Simulation summary

Calculations on the reaction O-H* + O-Sn(OH)3* → (O)2Sn(OH)2* + H2O (condensation; following O-H* + SnCl4 → O-SnCl3* + HCl and then O-SnCl3* + H2O → O-SnCl2(OH)* + HCl and then O-SnCl2(OH)* + H2O → O-SnCl(OH)2* + HCl and then O-SnCl(OH)2* + H2O → O-Sn(OH)3* + HCl; the grafted Sn is bonded to one O and one OH of the surface) on a-SiO₂ slab with a surface OH concentration of 4.1 per nm² (A_cell = 1.45 nm²) with HSE06-D3(BJ)//r²SCAN+rVV10 with a ωB97M-V cluster correction (remark: not checked against measurements; one patch of a glass that a learned potential made) yield an activation barrier of 0.49 eV, a reverse barrier (from the adsorbed products) of 0.80 eV and an overall barrier (largest rise from any state to a later one, desorption included) of 0.83 eV.